Computed values

transition-state theory on r²SCAN+rVV10 run on amorphous SiO₂ surface with an OH density of 4.1 nm⁻², dicarbonyl(cyclopentadienyl)(ethyl)ruthenium adsorbed on a full inhibitor layer of (dimethylamino)trimethylsilane (bound by SiMe3(NMe2) + H* → SiC3H9* + C2H7N; 2.8 per nm²), less one molecule per cell,, 1.45 nm² of surface per supercell (remark: not checked against measurements; one patch of a glass that a learned potential made; the slab has a lower form; with estimated vibrations) finished: Arrhenius activation energy for molecular desorption (250 °C) = 0.59 eV, log10 of the attempt frequency for molecular desorption in s⁻¹ at 250 °C = 17.9, 150 °C rate constant for desorption as the intact molecule, as log10(k/s⁻¹) = 10.9, 250 °C rate constant for desorption as the intact molecule, as log10(k/s⁻¹) = 12.3
transition-state theory on rev-vdW-DF2//r²SCAN+rVV10 run on clean TiN (100) facet, MoO2Cl2 adsorbed on a full inhibitor layer of 1,3-dimethylimidazol-2-ylidene (bound by IMe → C5H7N2* + ½ H2; 3.4 per nm²), 1.78 nm² of surface per supercell (remark: not checked against measurements; its electronic state is in doubt; with estimated vibrations) finished: Arrhenius activation energy for molecular desorption (400 °C) = 2.89 eV, 250 °C rate constant for desorption as the intact molecule, as log10(k/s⁻¹) = -8.7, 400 °C rate constant for desorption as the intact molecule, as log10(k/s⁻¹) = -2.5, 550 °C rate constant for desorption as the intact molecule, as log10(k/s⁻¹) = 1.4
transition-state theory on r²SCAN+rVV10 run on amorphous Si3N4 with 4.3 NH2 and 4.3 NH per nm², HfCl4 adsorbed on a full inhibitor layer of butyltrihydroxysilane (bound by Si(nBu)(OH)3 + NH2* → SiC4H11O3* + NH3; 3.4 per nm²), 1.16 nm² cell (remark: not checked against measurements; it binds more strongly between the inhibitors; one patch of a glass that a learned potential made; rates may be too high at low temperature; the slab has a lower form; with estimated vibrations) finished: Arrhenius activation energy for molecular desorption (250 °C) = 1.06 eV, log10 of the attempt frequency for molecular desorption in s⁻¹ at 250 °C = 18.8, 150 °C rate constant for desorption as the intact molecule, as log10(k/s⁻¹) = 6.2, 250 °C rate constant for desorption as the intact molecule, as log10(k/s⁻¹) = 8.6, 350 °C rate constant for desorption as the intact molecule, as log10(k/s⁻¹) = 10.3
transition-state theory on r²SCAN+rVV10 run on hydroxylated monoclinic ZrO2(-111), with 4.5 bridging OH per nm², HfCl4 adsorbed on a full inhibitor layer of butanal (bound by butanal + H* → C4H9O*; 3.0 per nm²), less one molecule per cell,, 1.33 nm² cell (remark: not checked against measurements; with estimated vibrations) finished: Arrhenius activation energy for molecular desorption (250 °C) = 2.83 eV, log10 of the attempt frequency for molecular desorption in s⁻¹ at 250 °C = 17.3, 150 °C rate constant for desorption as the intact molecule, as log10(k/s⁻¹) = -16.4, 250 °C rate constant for desorption as the intact molecule, as log10(k/s⁻¹) = -10.0, 350 °C rate constant for desorption as the intact molecule, as log10(k/s⁻¹) = -5.6